formula  system  functional  remark  result
clean TiN(100) surface  surface Ti atom (bonded to 5 N, and to N of the adsorbate; level with the adsorbate-free surface's top heavy atom) beside intact adsorbed Sn(NMe2)4, coverage 0.86 per nm²  r2SCAN on r2SCAN+rVV10 geometries  at best metastable, as a reacted form is lower  Bader charge on Ti in the ground state 1.86 e; net Bader charge of the core-ionized titanium atom, core-hole charge included 1.48 e
bare C54-phase TiSi2(001)  Ti atom (in C6H18N3Ti; bonded to 3 N and H, and to 2 Si of the surface) of reacted TiCp(NMe2)3 (split into C6H18N3Ti (on Si and Ti) and C5H5 (on Ti)), coverage 0.64 per nm²  r2SCAN on r2SCAN+rVV10 geometries  the thin slab distorts; the surface is metastable, as it has a lower form; other products may be lower  Bader charge on Ti in the ground state 1.67 e; net Bader charge of the core-ionized titanium atom, core-hole charge included 1.28 e; ΔN_Bader of the adsorbate (core-hole state minus ground state, overestimates charge transfer) 1.22